r2SCAN predicts that platinum substituting for aluminum (Pt_Al) in monoclinic YAl3N4 (Cm, no. 8) (chemically ordered alloy, 2a site, 4 N neighbors, mean bond length 1.95 Å) has a r_min(Pt–N), charge state q = +3 of 1.84 angstrom, a magnitude of the Pt displacement from its lattice site for defect charge +3 of 0.59 angstrom, a r_min(Pt–N), charge state q = +2 of 1.93 angstrom, a magnitude of the Pt displacement from its lattice site for defect charge +2 of 0.76 angstrom, a r_min(Pt–N), charge state q = 0 of 2.00 angstrom and a magnitude of the Pt displacement from its lattice site for defect charge 0 of 0.31 angstrom. HSE06 predicts that interstitial Pt in BN (F-43m) has a r_min(Pt–N), charge state q = +2 of 1.90 angstrom.